First-principles data

compound	case	theory	lowest optical phonon at the zone centre (negative if imaginary) [cm⁻¹]
cubic O3SrTi	under uniaxial strain of +2% in the [001] direction	r2SCAN+D3(BJ)	-179.5